Simulation summary

We ran r²SCAN on Ag2GaSbS4 [Pmn21] and found that its isochoric specific heat at 298 K is 0.346 J/(g K).
We ran r²SCAN+U on YMn3(BO3)4 [R3] and found that its isochoric specific heat at 298 K is 0.644 J/(g K).
When AgIn4AlTe8 [P-42m] is calculated with r²SCAN+rVV10, the isochoric specific heat at 298 K is 0.209 J/(g K).
We ran r²SCAN on cubic langbeinite Rb2Cd2(SO4)3 and found that its isochoric specific heat at 298 K is 0.481 J/(g K).
We ran r²SCAN on Y3O2(SeO3)2Cl [Pnma] and found that its isochoric specific heat at 298 K is 0.467 J/(g K).
When Zn8Se7S [F-43m] is calculated with r²SCAN, the isochoric specific heat at 298 K is 0.340 J/(g K).
When Na3CoO3 [P-1] is calculated with r²SCAN+U, the isochoric specific heat at 298 K is 0.830 J/(g K).
When BaGa2B2O7 [Cmcm] is calculated with r²SCAN, the isochoric specific heat at 298 K is 0.479 J/(g K).
We ran r²SCAN+U on CaNi2F6 [P-31m] and found that its isochoric specific heat at 298 K is 0.702 J/(g K).
We ran r²SCAN+rVV10 on K2LaCl5 [Pnma] and found that its isochoric specific heat at 298 K is 0.486 J/(g K).
When lanarkite-type Pb2MoO5 is calculated with r²SCAN, the isochoric specific heat at 298 K is 0.274 J/(g K).
When D-type Er2Si2O7 is calculated with r²SCAN, the isochoric specific heat at 298 K is 0.373 J/(g K).
We ran r²SCAN on B2SeS2 [I41md] and found that its isochoric specific heat at 298 K is 0.542 J/(g K).
When Mn2FeWO6 [P1] is calculated with r²SCAN+U, the isochoric specific heat at 298 K is 0.443 J/(g K).
We ran r²SCAN+rVV10 on YAgTeSe [P21] and found that its isochoric specific heat at 298 K is 0.241 J/(g K).
When KGdP2O7·2H2O [P21/c] is calculated with r²SCAN, the isochoric specific heat at 298 K is 0.633 J/(g K).